DFT results

compound, symmetry, functional, result
RbI, "Cmcm, orthorhombic", r2SCAN+rVV10, net spin moment 0.00 μ_B/atom
Th11O12Te10, "I4/mmm, tetragonal", r2SCAN+rVV10, rigidity modulus 50 GPa; tensile modulus 123 GPa